With HISS+SOC, we obtain for CsKSiH₆ (space group F-43m, no. 216) a computed direct band gap of 4.034 eV.